Ni, (0001) film, about 8 Å thick, with Cu for the outermost Ni / GGA-PBE / net magnetic moment μ: 0.24 Bohr magnetons per atom
Ca2 O6 Ru1 Zr1 [I4/m, tetragonal] / WC / net magnetic moment μ: 0.20 Bohr magnetons per atom
Ni1 Pd1 [C2/m, monoclinic], (001) facet, 17.3 Å thin film / GGA-PBEsol / net magnetic moment μ: 0.53 Bohr magnetons per atom
Pd, (10-10) film, about 9 Å thick, with Ni for the outermost Pd / WC / net magnetic moment μ: 0.52 Bohr magnetons per atom